DFT results

adsorbate-free W(100), one impact of a neutral 8 eV He atom, normal incidence, impact parameters 1.27 Å to top-layer W and 1.01 Å to W at depth 1.5 Å, slab at 0 K, depth measured from the topmost host atom, positive inward by r²SCAN molecular dynamics (remark: one trajectory, not a mean) -> kinetic energy of the projectile (at 19.6 fs) 3.53 eV, kinetic energy of the projectile (at 24.9 fs) 2.96 eV, kinetic energy of the projectile (at 34.2 fs) 5.26 eV, kinetic energy of the projectile (at 41.9 fs) 6.69 eV, kinetic energy of the projectile (at 49 fs) 7.29 eV, kinetic energy of the projectile (at 55.8 fs) 7.50 eV
adsorbate-free Pt(111), one impact of a neutral 6.8 eV Xe atom, polar angle of incidence 45°, impact parameters of 0.92 Å and 1.05 Å with respect to two first-layer Pt atoms, surface temperature 0 K, depth counted downward from the top host atom by r²SCAN molecular dynamics (remark: one trajectory, not a mean) -> kinetic energy of the projectile (at 123.1 fs) 2.40 eV, kinetic energy of the projectile (at 140.4 fs) 2.60 eV, kinetic energy of the projectile (at 199.7 fs) 3.45 eV, kinetic energy of the projectile (at 228.5 fs) 3.49 eV, kinetic energy of the projectile (at 257.2 fs) 3.46 eV, kinetic energy of the projectile (at 315.1 fs) 3.40 eV